Calculated properties

## C₂N₄O₄Se₃ in C2/c, no. 15
HSE06+D3 results
average nearest-neighbor distance at the 2-coordinate Se site: 1.771 Å

## C7H4BrNSe in P21
HSE06+D3 results
average nearest-neighbor distance at the 2-coordinate Se site: 1.802 Å